Formula, Symmetry, System, Functional, Result
Lu3Pd4, "R-3, no. 148", r2SCAN structure, r²SCAN+SOC, ballistic conductance per area (across the (0001) plane) 0.328 ×10¹⁵ S/m²; ballistic conductance per area (across the (10-10) plane) 0.331 ×10¹⁵ S/m²; ballistic conductance per area (across the (11-20) plane) 0.336 ×10¹⁵ S/m²; ballistic conductance per area (across the (10-11) plane) 0.331 ×10¹⁵ S/m²
Li2CdPb, "Fm-3m, no. 225", r2SCAN structure, PBEsol, ballistic conductance per area (across the (001) plane) 0.627 ×10¹⁵ S/m²; ballistic conductance per area (across the (110) plane) 0.687 ×10¹⁵ S/m²; ballistic conductance per area (across the (111) plane) 0.697 ×10¹⁵ S/m²